In4SbAs3 in P-43m by r²SCAN+rVV10 → direction-averaged CLTE at 300 K (full QHA with r2SCAN) 5.3 10⁻⁶/K, percentage of the positive CTE contribution offset by negative-Grüneisen modes at 300 K (r2SCAN+vdW) 28 %
K2YO2 in P-3m1, (01-13) surface by DFT (r2SCAN) → surface energy γ 0.26 J/m²
LiPaO3 in R3c by DFT (r2SCAN) → calculated density 7.20 g/cm³, energy above the convex hull of competing phases 46 meV atom⁻¹, cohesive energy (E$_{coh}$) 6.63 eV per atom
ordered Co$_2$Sn$_{1.5}$Ge$_{1.5}$Te$_3$ in R$\bar{3}$ by DFT (r2SCAN) → calculated density 7.32 g/cm³, energy above the convex hull of competing phases 17 meV atom⁻¹, cohesive energy (E$_{coh}$) 3.54 eV per atom
Ga2GeTe in Pmc21 by r²SCAN+rVV10 → compression modulus 55 GPa
hexagonal NdRbTe2 in P63/mmc, No. 194, temperature: 300 by Boltzmann equation in PET-OMat, on a structure that the potential relaxed and DFT didn't → direction-averaged lattice thermal conductivity at 300 K from the phonon BTE with a machine-learning interatomic potential 1.57 W m-1 K-1, lattice contribution to the thermal conductivity at 300 K, maximum over all directions (Boltzmann transport, machine-learnt potential) 1.92 W m-1 K-1, κ$_L$ along the lowest-κ direction at 300 K (MLIP, BTE) 0.87 W m-1 K-1, max-to-min anisotropy ratio of the phonon thermal conductivity at 300 K from BTE calculations with a machine-learned force field 2.21, Tr(κ$_L$)/3 of the isotope-pure crystal at 300 K from the phonon Boltzmann equation with an ML interatomic potential 1.59 W m-1 K-1, mean frequency-normalised phonon linewidth at 300 K from MLIP-based Boltzmann transport 2.02 %
baddeleyite O$_2$Ti by DD-r²SCANH → difference between the lowest direct and fundamental band gaps (E$_{dir}$ − E$_g$) in DD-r2SCANH 0.08 eV
As$_3$Cu$_4$Sr in P4/mmm by DFT (r2SCAN) → mean atomic volume 17.3 Å3/atom
BeC$_3$MgSi$_2$ in P6$_3$/mmc by r²SCANh → magnetic moment 0.00 μB per atom
KNb3O6F3 in C2, start: r²SCAN by G0W0@r²SCAN → quasiparticle residue Z$_F$ at the Fermi surface in G₀W₀ starting from r2SCAN 0.58, band narrowing at E$_F$ from r2SCAN to G0W0 5 %, occupied bandwidth from G₀W₀ on top of r²SCAN 0.40 eV
NORe$_3$ in P6$_3$mc by DFT (r2SCAN) → calculated density 14.97 g/cm³, energy above the convex hull of competing phases 141 meV atom⁻¹, cohesive energy (E$_{coh}$) 6.47 eV per atom, electronic density of states at the Fermi level N(E$_F$) 0.58 per eV per atom
FeGa$_2$MnRu$_2$ in P$\bar{3}$m1 by DFT (r2SCAN) (remark: the magnetic order is undecided) → maximum magnetic moment on an individual atom 3.52 μ_B, μ$_{0M}$ 0.00 T, absolute DOS spin polarization at E$_F$ 0.00 %, FM stabilisation energy against the most favourable competing order -79 meV per magnetic atom